First-principles data

compound & symmetry & case & functional & remark & result \\
\hline
bixbyite In$_2$O$_3$ & Ia$\bar{3}$ & In-site Mo adjacent to In-site Zn & DFT-r2SCAN & - & binding energy (positive if they attract) (Mo_In(+3) + Zn_In(-1) → Mo_In–Zn_In(+2)) 1.41 eV; binding energy (positive if they attract) (Mo_In(+2) + Zn_In(-1) → Mo_In–Zn_In(+1)) 1.00 eV \\
orthorhombic CuPd$_2$F$_{11}$ & Ibam & - & r2SCAN+rVV10 & - & layer thickness between outermost nuclei 4.21 Å; layer spacing in the crystal 5.34 Å; shortest contact between layers 2.56 Å \\
SrHgPb & P63mc & (0001) surface, ending in Hg over Pb & DFT-r2SCAN & - & work function 4.1 eV \\
4H-SiC & P63mc & O on C's site next to Si on C's site & DFT-HSE06 & - & metastable transition level above valence band (+2/+1) 1.73 eV; metastable transition level below conduction band (+2/+1) 1.41 eV; metastable transition level above valence band (+1/0) 1.41 eV; metastable transition level below conduction band (+1/0) 1.73 eV \\
tetragonal HfSiO$_4$ & I4$_1$/amd & Si-site B adjacent to O-site N & DFT-HSE06 & B_Si–N_O(+1) has rearranged away from the named sites & binding energy (positive if they attract) (B_Si(0) + N_O(+1) → B_Si–N_O(+1)) 2.98 eV \\
orthorhombic SrV$_3$O$_7$ & Pmmn & (001) surface, outermost layer Sr, subsurface 2 O, O and 2 V & r2SCAN+U & - & surface energy 0.7 J/m2 \\
zinc-blende GaAs & F$\bar{4}$3m & Ga-site In adjacent to an As vacancy defect & DFT-HSE06 & - & metastable transition level above valence band (+1/0) 0.84 eV; metastable transition level below conduction band (+1/0) 0.51 eV; metastable transition level above valence band (0/-1) 0.83 eV; metastable transition level below conduction band (0/-1) 0.52 eV \\
ferroelectric orthorhombic ZrO$_2$ & - & F interstitial & r2SCAN with HSE06 band edges & - & zero phonon line (electron capture at charge 0) 4.14 eV; relaxation energy (electron capture at charge 0) 1.59 eV; emission peak if radiative (electron capture at charge 0) 2.55 eV; emission width at 300 K (electron capture at charge 0) 0.80 eV \\